Computed values

ordered W0.25Mo0.75C [P-6m2, No. 187] by DFT-PBEsol => a 5.791 Å, c lattice constant 2.813 Å
ordered Ga0.4Al0.6As0.8Sb0.2 [Cm, No. 8] by DFT-PBEsol => a 7.063 Å, length of lattice vector b 4.080 Å, c lattice constant 16.79 Å